Calculated properties

HSE06, as a correction to r²SCAN+rVV10 run on Mg4CdTe5 (I-4), (210) surface, against: water finished: E_vac − E_VBM (HSE06) = 6.27 eV, HSE06 electron affinity = 3.32 eV
DFT-r2SCAN run on Co2MnN3 (I-4m2) finished: maximum on-site magnetic moment = 2.17 μB, J_s = 0.00 T, magnitude of the spin polarisation of the Fermi-level density of states = 0.00 %
DFT-r2SCAN run on Au6LiNi (P4/mmm) finished: maximum on-site magnetic moment = 0.69 μB, J_s = 0.00 T, magnitude of the spin polarisation of the Fermi-level density of states = 0.00 %, lowest energy among non-FM spin configurations, referenced to FM = -18 meV per magnetic atom
DFT-r2SCAN run on Ba8Hf3Sb4O24 (Cmmm), (241) surface finished: E_surf = 1.10 J/m2
DFT-r2SCAN run on Li11Nb3O17W(20-1) slab (Cm) finished: E_surf = 0.63 J/m2
DFT-r2SCAN run on C3Sc3Zr (I4_132) finished: formation energy = -0.71 eV per atom
DFT-r2SCAN run on LiCa3GdPd11O16 (Cm) finished: volumetric mass density = 7.45 g/cm³, energy above the lowest-energy combination of other phases = 9 meV per atom, cohesive energy E_c = 4.66 eV per atom
DFT-r2SCAN run on ordered K0.5Na0.5TaO3 (R3m) finished: calculated bandgap = 2.79 eV